Calculated properties

Task: estimate the r2SCAN result for Mg2Cu2AgZn5 [P4/mbm].
Answer: V/N 15 Å³/atom